Calculated properties

PBEsol run on wurtzite SiGe (P63mc), (10-10) surface, 10.2 Å film, hydrogen-capped finished: E_surf with the bulk solid and H₂ molecules as reference states = 0.243 J/m2
PET-OMAD-S (machine-learned potential) run on hexagonal-diamond Ge (P63/mmc), (11-20) surface, 16.2 Å film, hydrogen-capped finished: E_surf with the bulk solid and H₂ molecules as reference states = 0.329 J/m2